Simulation summary

NiSi (space group Pnma), free-standing 0.84 nm thick (001) film, 12 atomic layers, both faces Si-terminated and cut 0.59 Å above the next Ni layer, with 5.9 Cl atoms/nm² adsorbed in an ordered layer on the top face, 300 K, current along [010]
functional: RPBE on rescaled r²SCAN geometries
remark: not checked against measurements
ballistic conductance per width: 5.82 G₀/nm
ballistic conductance per cross-sectional area: 0.531 ×10¹⁵ S/m²
ratio to the bulk's ballistic conductance per area: 0.943
ratio to the bulk's conductivity (at the same constant relaxation time): 0.776

Ir (space group Fm-3m), substrate-free layer, 0.77 nm thick, parallel to the (100) plane, slab of 4 atomic layers, ordered H adlayer (6.7 atoms/nm²) on the top surface, 300 K, transport along [011]
functional: PBEsol on rescaled r²SCAN geometries
remark: not checked against measurements
ballistic conductance per width (Fermi level shifted by -0.2 eV): 17.8 G₀/nm
ballistic conductance per width (Fermi level shifted by -0.1 eV): 18.2 G₀/nm
ballistic conductance per width (Fermi level shifted by +0.1 eV): 15.3 G₀/nm
ballistic conductance per width (Fermi level shifted by +0.2 eV): 14.4 G₀/nm

MoP (space group P-6m2), substrate-free layer, 1.75 nm thick, parallel to the (0001) plane, 11 atomic layers, Mo-terminated on both sides, ordered F adlayer of 5.5 atoms/nm² on the top surface, T = 300 K, transport along [1-100]
functional: PBEsol + non-self-consistent spin-orbit coupling on rescaled r²SCAN geometries
remark: not checked against measurements
ballistic conductance per width (Fermi level shifted by -0.2 eV): 14.6 G₀/nm
ballistic conductance per width (Fermi level shifted by -0.1 eV): 13.6 G₀/nm
ballistic conductance per width (Fermi level shifted by +0.1 eV): 13.5 G₀/nm
ballistic conductance per width (Fermi level shifted by +0.2 eV): 12.9 G₀/nm

MoSi2 (space group I4/mmm), free-standing 0.59 nm thick (101) film, 6 atomic layers, both faces Si-terminated and cut 0.99 Å above the next Mo layer, with 7.4 H atoms/nm² adsorbed in an ordered layer on the top face, 300 K, current along [1-1-1]
functional: PBEsol on rescaled r²SCAN geometries
remark: not checked against measurements
ballistic conductance per width (Fermi level shifted by -0.2 eV): 2.25 G₀/nm
ballistic conductance per width (Fermi level shifted by -0.1 eV): 2.62 G₀/nm
ballistic conductance per width (Fermi level shifted by +0.1 eV): 2.93 G₀/nm
ballistic conductance per width (Fermi level shifted by +0.2 eV): 2.57 G₀/nm

WC (space group P-6m2), substrate-free layer, 0.99 nm thick, parallel to the (0001) plane, 7-atomic-layer slab, W termination on both surfaces, 300 K, current ∥ [1-100]
functional: PBEsol on rescaled r²SCAN geometries
remark: not checked against measurements
ballistic conductance per width: 6.63 G₀/nm
ballistic conductance per cross-sectional area: 0.519 ×10¹⁵ S/m²
ratio to the bulk's ballistic conductance per area: 1.71
ratio to the bulk's conductivity (at the same constant relaxation time): 1.73

CoSi2 (space group Fm-3m), free-standing 1.24 nm thick (100) film, 9 atomic layers, both faces Si-terminated, with 7.1 F atoms/nm² adsorbed in an ordered layer on the top face, 300 K, current along [001]
functional: r²SCAN
remark: not checked against measurements
ballistic conductance per width: 12.8 G₀/nm
ballistic conductance per cross-sectional area: 0.799 ×10¹⁵ S/m²
ratio to the bulk's ballistic conductance per area: 1.01
ratio to the bulk's conductivity (at the same constant relaxation time): 0.759
ratio to the clean film's ballistic conductance (along the same crystal direction): 0.873

Al (space group Fm-3m), substrate-free layer, 0.4 nm thick, parallel to the (100) plane, 2 monolayers, 300 K, transport along [001]
functional: RPBE on rescaled r²SCAN geometries
remark: not checked against measurements
ballistic conductance per width (Fermi level shifted by -0.2 eV): 8.54 G₀/nm
ballistic conductance per width (Fermi level shifted by -0.1 eV): 8.55 G₀/nm
ballistic conductance per width (Fermi level shifted by +0.1 eV): 9.17 G₀/nm
ballistic conductance per width (Fermi level shifted by +0.2 eV): 9.61 G₀/nm

Cu3Al (space group Pmmn), substrate-free layer, 0.21 nm thick, parallel to the (100) plane, axis convention: a shorter than b, atomic layers: 1, temperature: 300 K, transport direction: [010]
functional: RPBE on rescaled r²SCAN geometries
remark: not checked against measurements
ballistic conductance per width (Fermi level shifted by -0.2 eV): 3.89 G₀/nm
ballistic conductance per width (Fermi level shifted by -0.1 eV): 3.60 G₀/nm
ballistic conductance per width (Fermi level shifted by +0.1 eV): 3.07 G₀/nm
ballistic conductance per width (Fermi level shifted by +0.2 eV): 3.46 G₀/nm

Pt (space group Fm-3m), free-standing 0.39 nm thick (100) film, 2 atomic layers, 300 K, current along [001]
functional: PBEsol + non-self-consistent spin-orbit coupling
remark: not checked against measurements
ballistic conductance per width (Fermi level shifted by -0.2 eV): 6.22 G₀/nm
ballistic conductance per width (Fermi level shifted by -0.1 eV): 6.69 G₀/nm
ballistic conductance per width (Fermi level shifted by +0.1 eV): 6.04 G₀/nm
ballistic conductance per width (Fermi level shifted by +0.2 eV): 5.98 G₀/nm

TiSi2 (space group Fddd), substrate-free layer, 0.64 nm thick, parallel to the (001) plane, a < b < c setting, 3 atomic planes, 300 K, I ∥ [1-10]
functional: r²SCAN
remark: not checked against measurements
ballistic conductance per width: 4.09 G₀/nm
ballistic conductance per cross-sectional area: 0.496 ×10¹⁵ S/m²
ratio to the bulk's ballistic conductance per area: 0.797
ratio to the bulk's conductivity (at the same constant relaxation time): 0.343

CuAl2 (space group I4/mcm), substrate-free layer, 2.26 nm thick, parallel to the (110) plane, 21-layer slab, Al-terminated on both sides, outermost Al–Al interlayer spacing 1.35 Å before relaxation, transport along [1-1-1] at 300 K
functional: RPBE on rescaled r²SCAN geometries
remark: not checked against measurements
ballistic conductance per width (Fermi level shifted by -0.2 eV): 22.6 G₀/nm
ballistic conductance per width (Fermi level shifted by -0.1 eV): 22.9 G₀/nm
ballistic conductance per width (Fermi level shifted by +0.1 eV): 22.5 G₀/nm
ballistic conductance per width (Fermi level shifted by +0.2 eV): 21.3 G₀/nm

RhAl (space group Pm-3m), substrate-free layer, 0.77 nm thick, parallel to the (111) plane, 9-atomic-layer slab, Al termination on both surfaces, 300 K, current ∥ [1-21]
functional: PBEsol + non-self-consistent spin-orbit coupling on rescaled r²SCAN geometries
remark: not checked against measurements
ballistic conductance per width (Fermi level shifted by -0.2 eV): 6.02 G₀/nm
ballistic conductance per width (Fermi level shifted by -0.1 eV): 5.49 G₀/nm
ballistic conductance per width (Fermi level shifted by +0.1 eV): 5.77 G₀/nm
ballistic conductance per width (Fermi level shifted by +0.2 eV): 6.23 G₀/nm

CoSi (space group P213), free-standing 1.27 nm thick (111) film, 20 atomic layers, unlike faces with the top one Co-terminated and cut 0.71 Å above the next Si layer, 300 K, current along [1-21]
functional: r²SCAN
remark: not checked against measurements; magnetic here, unlike the bulk, perhaps spuriously; functionals differ widely on its moments
ballistic conductance per width (Fermi level shifted by -0.2 eV): 2.41 G₀/nm
ballistic conductance per width (Fermi level shifted by -0.1 eV): 1.55 G₀/nm
ballistic conductance per width (Fermi level shifted by +0.1 eV): 1.35 G₀/nm
ballistic conductance per width (Fermi level shifted by +0.2 eV): 3.01 G₀/nm

Rh (space group Fm-3m), substrate-free layer, 0.66 nm thick, parallel to the (111) plane, slab of 3 atomic layers, ordered N adlayer (8 atoms/nm²) on the top surface, 300 K, transport along [10-1]
functional: r²SCAN
remark: not checked against measurements; magnetic here, unlike the bulk, perhaps spuriously; functionals differ widely on its moments; the adsorbed layer is unstable against desorbing as molecules
ballistic conductance per width: 11.2 G₀/nm
ballistic conductance per cross-sectional area: 1.31 ×10¹⁵ S/m²
ratio to the bulk's ballistic conductance per area: 0.567
ratio to the bulk's conductivity (at the same constant relaxation time): 0.327
share of the ballistic conductance in the majority spin channel: 48 %
ratio to the clean film's ballistic conductance (along the same crystal direction): 0.631

Cu (space group Fm-3m), free-standing 3.1 nm thick (111) film, 15 atomic layers, 300 K, current along [1-21]
functional: RPBE on rescaled r²SCAN geometries
remark: not checked against measurements
ballistic conductance per width (Fermi level shifted by -0.2 eV): 41.6 G₀/nm
ballistic conductance per width (Fermi level shifted by -0.1 eV): 42.0 G₀/nm
ballistic conductance per width (Fermi level shifted by +0.1 eV): 42.6 G₀/nm
ballistic conductance per width (Fermi level shifted by +0.2 eV): 42.7 G₀/nm

Mo (space group Im-3m), substrate-free layer, 0.67 nm thick, parallel to the (110) plane, slab of 3 atomic layers, ordered F adlayer (7.1 atoms/nm²) on the top surface, 300 K, transport along [1-1-1]
functional: r²SCAN
remark: not checked against measurements
ballistic conductance per width: 8.29 G₀/nm
ballistic conductance per cross-sectional area: 0.959 ×10¹⁵ S/m²
ratio to the bulk's ballistic conductance per area: 0.797
ratio to the bulk's conductivity (at the same constant relaxation time): 0.537
ratio to the clean film's ballistic conductance (along the same crystal direction): 0.616

Ag (space group Fm-3m), substrate-free layer, 1.9 nm thick, parallel to the (111) plane, 8 monolayers, 300 K, transport along [1-21]
functional: PBEsol + non-self-consistent spin-orbit coupling on rescaled r²SCAN geometries
remark: not checked against measurements
ballistic conductance per width (Fermi level shifted by -0.2 eV): 20.1 G₀/nm
ballistic conductance per width (Fermi level shifted by -0.1 eV): 20.5 G₀/nm
ballistic conductance per width (Fermi level shifted by +0.1 eV): 21.1 G₀/nm
ballistic conductance per width (Fermi level shifted by +0.2 eV): 21.2 G₀/nm

Al3Sc (space group Pm-3m), substrate-free layer, 0.72 nm thick, parallel to the (110) plane, 5 atomic layers, Al-terminated on both sides, ordered F adlayer of 4.2 atoms/nm² on the top surface, T = 300 K, transport along [001]
functional: RPBE on rescaled r²SCAN geometries
remark: not checked against measurements
ballistic conductance per width: 6.24 G₀/nm
ballistic conductance per cross-sectional area: 0.662 ×10¹⁵ S/m²
ratio to the bulk's ballistic conductance per area: 1.15
ratio to the bulk's conductivity (at the same constant relaxation time): 0.788
ratio to the clean film's ballistic conductance (along the same crystal direction): 0.854

IrAl (space group Pm-3m), substrate-free layer, 3.03 nm thick, parallel to the (111) plane, 35-atomic-layer slab, Al termination on both surfaces, 300 K, current ∥ [1-21]
functional: RPBE on rescaled r²SCAN geometries
remark: not checked against measurements
ballistic conductance per width (Fermi level shifted by -0.2 eV): 14.2 G₀/nm
ballistic conductance per width (Fermi level shifted by -0.1 eV): 12.2 G₀/nm
ballistic conductance per width (Fermi level shifted by +0.1 eV): 11.8 G₀/nm
ballistic conductance per width (Fermi level shifted by +0.2 eV): 12.4 G₀/nm

NiAl (space group Pm-3m), substrate-free layer, 0.2 nm thick, parallel to the (110) plane, 1 ML, T = 300 K, I ∥ [1-10]
functional: RPBE on rescaled r²SCAN geometries
remark: not checked against measurements
ballistic conductance per width (Fermi level shifted by -0.2 eV): 3.19 G₀/nm
ballistic conductance per width (Fermi level shifted by -0.1 eV): 4.06 G₀/nm
ballistic conductance per width (Fermi level shifted by +0.1 eV): 4.27 G₀/nm
ballistic conductance per width (Fermi level shifted by +0.2 eV): 4.35 G₀/nm

NbSi2 (space group P6222), substrate-free layer, 0.37 nm thick, parallel to the (10-10) plane, 5-layer slab, Si-terminated on both sides, outermost Si–Si interlayer spacing 0.66 Å before relaxation, transport along [0001] at 300 K
functional: PBEsol + non-self-consistent spin-orbit coupling on rescaled r²SCAN geometries
remark: not checked against measurements
ballistic conductance per width (Fermi level shifted by -0.2 eV): 2.15 G₀/nm
ballistic conductance per width (Fermi level shifted by -0.1 eV): 1.88 G₀/nm
ballistic conductance per width (Fermi level shifted by +0.1 eV): 2.07 G₀/nm
ballistic conductance per width (Fermi level shifted by +0.2 eV): 2.97 G₀/nm

Os (space group P63/mmc), substrate-free layer, 1.19 nm thick, parallel to the (10-10) plane, thickness 10 atomic layers, two Os-terminated surfaces, each cut 0.79 Å above the underlying layer, T = 300 K, I ∥ [1-210]
functional: PBEsol on rescaled r²SCAN geometries
remark: not checked against measurements; functionals differ widely on its moments
ballistic conductance per width: 19.8 G₀/nm
ballistic conductance per cross-sectional area: 1.30 ×10¹⁵ S/m²
ratio to the bulk's ballistic conductance per area: 1.09
ratio to the bulk's conductivity (at the same constant relaxation time): 0.815

Co (space group Fm-3m), substrate-free layer, 1.2 nm thick, parallel to the (111) plane, 6 monolayers, 300 K, transport along [10-1]
functional: GGA-PBEsol
remark: not checked against measurements
ballistic conductance per width: 19.5 G₀/nm
ballistic conductance per cross-sectional area: 1.26 ×10¹⁵ S/m²
ratio to the bulk's ballistic conductance per area: 0.756
ratio to the bulk's conductivity (at the same constant relaxation time): 0.826
share of the ballistic conductance in the majority spin channel: 42 %

Mo3Si (space group Pm-3n), substrate-free layer, 0.43 nm thick, parallel to the (110) plane, 5-atomic-layer slab, Si termination on both surfaces, 300 K, current ∥ [001]
functional: PBEsol on rescaled r²SCAN geometries
remark: not checked against measurements
ballistic conductance per width: 3.18 G₀/nm
ballistic conductance per cross-sectional area: 0.574 ×10¹⁵ S/m²
ratio to the bulk's ballistic conductance per area: 0.708
ratio to the bulk's conductivity (at the same constant relaxation time): 0.598

Nb (space group Im-3m), free-standing 3.05 nm thick (110) film, 13 atomic layers, 300 K, current along [001]
functional: PBEsol + non-self-consistent spin-orbit coupling on rescaled r²SCAN geometries
remark: not checked against measurements
ballistic conductance per width: 68.1 G₀/nm
ballistic conductance per cross-sectional area: 1.75 ×10¹⁵ S/m²
ratio to the bulk's ballistic conductance per area: 0.884
ratio to the bulk's conductivity (at the same constant relaxation time): 0.805

Au (space group Fm-3m), substrate-free layer, 3.1 nm thick, parallel to the (100) plane, 15 monolayers, 300 K, transport along [001]
functional: PBEsol on rescaled r²SCAN geometries
remark: not checked against measurements
ballistic conductance per width: 32.8 G₀/nm
ballistic conductance per cross-sectional area: 0.830 ×10¹⁵ S/m²
ratio to the bulk's ballistic conductance per area: 0.940
ratio to the bulk's conductivity (at the same constant relaxation time): 0.912

WSi2 (space group I4/mmm), free-standing 1.14 nm thick (110) film, 5 atomic layers, 300 K, current along [1-1-1]
functional: PBEsol on rescaled r²SCAN geometries
remark: not checked against measurements
ballistic conductance per width (Fermi level shifted by -0.2 eV): 8.64 G₀/nm
ballistic conductance per width (Fermi level shifted by -0.1 eV): 8.11 G₀/nm
ballistic conductance per width (Fermi level shifted by +0.1 eV): 6.56 G₀/nm
ballistic conductance per width (Fermi level shifted by +0.2 eV): 6.28 G₀/nm

RuSi (space group Pm-3m), substrate-free layer, 1.09 nm thick, parallel to the (111) plane, 13-atomic-layer slab, Si termination on both surfaces, 300 K, current ∥ [1-21]
functional: RPBE on rescaled r²SCAN geometries
remark: not checked against measurements
ballistic conductance per width: 7.40 G₀/nm
ballistic conductance per cross-sectional area: 0.518 ×10¹⁵ S/m²
ratio to the bulk's ballistic conductance per area: 1.17
ratio to the bulk's conductivity (at the same constant relaxation time): 0.843

CoAl (space group Pm-3m), substrate-free layer, 0.8 nm thick, parallel to the (110) plane, slab of 4 atomic layers, ordered H adlayer (8.9 atoms/nm²) on the top surface, 300 K, transport along [001]
functional: RPBE on rescaled PBEsol geometries
remark: not checked against measurements
ballistic conductance per width (Fermi level shifted by -0.2 eV): 9.44 G₀/nm
ballistic conductance per width (Fermi level shifted by -0.1 eV): 8.34 G₀/nm
ballistic conductance per width (Fermi level shifted by +0.1 eV): 5.95 G₀/nm
ballistic conductance per width (Fermi level shifted by +0.2 eV): 6.03 G₀/nm

Ru (space group P63/mmc), substrate-free layer, 1.07 nm thick, parallel to the (0001) plane, 5 monolayers, 300 K, transport along [11-20]
functional: PBEsol on rescaled r²SCAN geometries
remark: not checked against measurements
ballistic conductance per width (Fermi level shifted by -0.2 eV): 22.3 G₀/nm
ballistic conductance per width (Fermi level shifted by -0.1 eV): 23.7 G₀/nm
ballistic conductance per width (Fermi level shifted by +0.1 eV): 25.6 G₀/nm
ballistic conductance per width (Fermi level shifted by +0.2 eV): 25.3 G₀/nm

RuAl (space group Pm-3m), free-standing 1.05 nm thick (110) film, 5 atomic layers, with 7.9 O atoms/nm² adsorbed in an ordered layer on the top face, 300 K, current along [001]
functional: RPBE on rescaled r²SCAN geometries
remark: not checked against measurements; functionals differ widely on its moments
ballistic conductance per width (Fermi level shifted by -0.2 eV): 17.6 G₀/nm
ballistic conductance per width (Fermi level shifted by -0.1 eV): 17.1 G₀/nm
ballistic conductance per width (Fermi level shifted by +0.1 eV): 14.2 G₀/nm
ballistic conductance per width (Fermi level shifted by +0.2 eV): 12.6 G₀/nm

NiSi2 (space group Fm-3m), free-standing 1.24 nm thick (111) film, 12 atomic layers, both faces Si-terminated and cut 0.78 Å above the next Ni layer, with 8 H atoms/nm² adsorbed in an ordered layer on the top face, 300 K, current along [10-1]
functional: PBEsol on rescaled r²SCAN geometries
remark: not checked against measurements
ballistic conductance per width: 8.00 G₀/nm
ballistic conductance per cross-sectional area: 0.498 ×10¹⁵ S/m²
ratio to the bulk's ballistic conductance per area: 0.853
ratio to the bulk's conductivity (at the same constant relaxation time): 0.795
ratio to the clean film's ballistic conductance (along the same crystal direction): 0.955